Simulation summary

The recoil ejection of F from the surface of HF/Si(100) at a coverage of 3.4 HF per nm² (starting from the clean p(2×2) buckled-dimer surface) (kick along the outward normal to the F atom, which has 1 F-Si bond to the surface and is outermost, 1.18 nm² cell at 0 K, one trajectory after a recoil of 6.819 eV) was studied in r²SCAN molecular dynamics, where its outward normal displacement of F at t = 6.76 fs equals 0.53 Å, its outward normal displacement of F at t = 14.87 fs equals 1.06 Å, its outward normal displacement of F at t = 23.87 fs equals 1.53 Å, its outward normal displacement of F at t = 35.87 fs equals 2.02 Å, its outward normal displacement of F at t = 50.87 fs equals 2.52 Å and its outward normal displacement of F at t = 67.37 fs equals 3.00 Å.